First-principles data

Cd3SeTe2 (space group C222, no. 21) was studied in r2SCAN, where its volume equals 29.5 Å³ per atom.
Within PBE, As2CoNa2Ni (space group P-4m2, no. 115) (-0.75% biaxial strain in the (110) plane) is found to have a volume of 17.9 Å³ per atom.
A two-dimensional crystal of GaIn3SSe3 (-2.4% biaxial strain in its plane) was studied in SevenNet-0 (machine-learned potential), where its energy relative to the unstrained cell equals 9.244 meV/atom and its mean in-plane stress, positive in tension equals -1.921 N/m.
GeO4Zr (space group P-4m2, no. 115) was studied in LAK (remark: doubtful: it includes the strain energy of another functional's geometry), where its energy of formation equals -2.57 eV per atom.
Within PBE, AsPTa2 (space group Imm2, no. 44) (-0.5% uniaxial strain along [010]) is found to have a lattice constant a of 3.387 Å, a lattice constant b of 3.403 Å, a lattice constant c of 11.62 Å, a density of 11.60 g/cm³, a mean distance to the nearest neighbour of 2.561 Å and a shortest distance from Ta to its first shell of neighbours of 2.534 Å.
Within WC, KNbO3 (space group Pm-3m) (-0.75% biaxial strain in the (110) plane) is found to have a calculated smallest direct gap of 2.117 eV.
CoFeMn2Ti2V2 (space group P4mm, no. 99) (+1% uniaxial strain along [001]) was studied in PBEsol, where its net moment equals 0.08 μB per atom.
Within AM05, W2Rh3Co3 (space group Amm2) is found to have a calculated band gap of 0.00 eV.
Ni3PtSi2Ti2 (space group Pm, no. 6) (+1.2% uniaxial strain along [001]) was studied in PBE, where its lattice constant a equals 4.720 Å, its lattice constant b equals 4.049 Å, its lattice constant c equals 5.572 Å, its density equals 8.208 g/cm³, its mean distance to the nearest neighbour equals 2.446 Å and its shortest distance from Pt to its first shell of neighbours equals 2.441 Å.
CGaMo2 (space group P63/mmc, no. 194) (on the lattice of Nb2GaC) was studied in rVV10, where its density of states within about 0.2 eV of the Fermi level equals 0.691 states/eV per atom.
Within revPBE, Ga2S2Te (space group I41md) is found to have a volume of 28.2 Å³ per atom.
Within PBE, HgMg4O5 (space group Immm, no. 71) is found to have a calculated band gap of 0.94 eV.
A sheet of MoSSe was studied in r2SCAN, where its lowest optical phonon at the zone centre (negative if imaginary) equals 131.4 cm⁻¹.
Within r2SCAN, As6BInSc4 (space group P3m1, no. 156) is found to have a calculated smallest direct gap of 0.237 eV.
Within MACE-MPA-0 (machine-learned potential), CoMo2RuTa4 (space group R-3m, no. 166) (+1% biaxial strain in the (0001) plane) is found to have a volume of 16.1 Å³ per atom.
Within PBEsol, NbTi3Si2Ge2 (space group Pmmm) (+1.5% uniaxial strain along [010]) is found to have a volume of 15.3 Å³ per atom.